DFT results

crystal  symmetry  case  functional  remark  result
tetragonal Fe<sub>7</sub>Co<sub>4</sub>Ni<sub>3</sub>  P4/mmm  -1.5% [001] uniaxial strain  DFT-PBEsol  -  D(E) averaged from about 0.4 eV below to about 0.4 eV above E<sub>F</sub> 1.035 states/eV per atom; spin polarization near the Fermi level -66.10 %; maximum atom-resolved spin moment 2.721 μB; uniaxial stress σ (positive in tension) -1.149 GPa
cubic Al<sub>3</sub>Te<sub>4</sub>  Fd-3m  -  r2SCAN+D4  -  D(E) averaged from about 0.4 eV below to about 0.4 eV above E<sub>F</sub> 0.261 states/eV per atom
MnFePtNi  Pmmm  +2.25% shear strain between [100] and [010]  DFT-PBEsol  -  D(E) averaged from about 0.4 eV below to about 0.4 eV above E<sub>F</sub> 0.905 states/eV per atom; maximum atom-resolved spin moment 3.012 μB; E(ε) − E(0) 3.044 meV atom⁻¹; shear stress σ<sub>s</sub> 3.511 GPa
hexagonal La<sub>5</sub>Pb<sub>3</sub>  P6<sub>3</sub>/mcm  -  DFT-PBE  -  D(E) averaged from about 0.4 eV below to about 0.4 eV above E<sub>F</sub> 1.087 states/eV per atom
WMo2ReS8  Pmm2  +0.75% uniaxial strain along [001]  PBE+D3(BJ)  doubtful: the average over energy may be far from the value at the Fermi level itself, and can even change the other way  D(E) averaged from about 0.4 eV below to about 0.4 eV above E<sub>F</sub> 0.235 states/eV per atom
NaCl-type GdS  -  +3% (11-20) biaxial strain  DFT-PBEsol  doubtful  D(E) averaged from about 0.4 eV below to about 0.4 eV above E<sub>F</sub> 0.977 states/eV per atom
trigonal ordered Ge<sub>0.875</sub>Si<sub>0.125</sub>C  P3m1  (0001) in-plane biaxial strain of +1.6%, no out-of-plane cell relaxation  rev-vdW-DF2  -  D(E) averaged from about 0.4 eV below to about 0.4 eV above E<sub>F</sub> 0.173 states/eV per atom; E(ε) − E(0) 6.362 meV atom⁻¹; average in-plane stress (tensile positive) 4.966 GPa
tetragonal Zr<sub>8</sub>N<sub>5</sub>  P-4m2  -  DFT-PBEsol  -  D(E) averaged from about 0.4 eV below to about 0.4 eV above E<sub>F</sub> 0.488 states/eV per atom
monoclinic Zr<sub>6</sub>C<sub>5</sub>N  C2/m  using the Ti<sub>6</sub>C<sub>5</sub>N cell parameters  optB88-vdW  -  D(E) averaged from about 0.4 eV below to about 0.4 eV above E<sub>F</sub> 0.178 states/eV per atom
orthorhombic Sn  Imma  -  revPBE+D3(BJ)  -  D(E) averaged from about 0.4 eV below to about 0.4 eV above E<sub>F</sub> 0.476 states/eV per atom
Cr5B3  I4/mcm  -3.6% uniaxial strain along [001]  PW91  -  D(E) averaged from about 0.4 eV below to about 0.4 eV above E<sub>F</sub> 0.762 states/eV per atom
monoclinic VNbO<sub>4</sub>  P2<sub>1</sub>/c  without spin polarization  DFT-PBEsol  -  D(E) averaged from about 0.4 eV below to about 0.4 eV above E<sub>F</sub> 0.745 states/eV per atom